Within DFT (LDA), K4Br3Cl (Im-3m) is found to have an orientationally averaged electronic relative permittivity ε_r,∞ of 2.942, a long-wavelength refractive index n_∞ averaged over polarisation directions of 1.715 and a birefringence (n_e − n_o) of 0.000.

Within DFT-PBEsol, Mg3PAs (Pmm2) (+3% biaxial strain in the (010) plane, other dimensions held) (remark: doubtful) is found to have an orientationally averaged electronic relative permittivity ε_r,∞ of 8.310.

Within DFT-PBEsol, B1 K1 Li2 N2 (I4/mmm) is found to have an orientationally averaged electronic relative permittivity ε_r,∞ of 3.620.

the scandium indium aluminum nitride Sc2InAlN4 (Pmmm) (at 15 GPa) was studied in DFT-PBEsol (remark: doubtful), where its orientationally averaged electronic relative permittivity ε_r,∞ equals 10.43 and its long-wavelength refractive index n_∞ averaged over polarisation directions equals 3.230.

the cesium lithium bismuth bromide Cs2LiBiBr6 (Fm-3m) (-0.5% uniaxial strain along [111]) was studied in DFT-PBEsol, where its orientationally averaged electronic relative permittivity ε_r,∞ equals 4.007, its long-wavelength refractive index n_∞ averaged over polarisation directions equals 2.002 and its birefringence (n_e − n_o) equals 0.001.

Within DFT-r2SCAN, the cadmium mercury telluride CdHg2Te3 (C2) (remark: doubtful) is found to have an orientationally averaged electronic relative permittivity ε_r,∞ of 10.48 and a long-wavelength refractive index n_∞ averaged over polarisation directions of 3.237.

Within DFT-PBEsol, the sodium copper oxide NaCu3O2 (R-3m) (remark: doubtful) is found to have an orientationally averaged electronic relative permittivity ε_r,∞ of 5.988.

Within DFT-PBE, BaAlSiH (P3m1) (-1% biaxial strain in the (0001) plane) (remark: doubtful) is found to have an orientationally averaged electronic relative permittivity ε_r,∞ of 13.93 and a long-wavelength refractive index n_∞ averaged over polarisation directions of 3.732.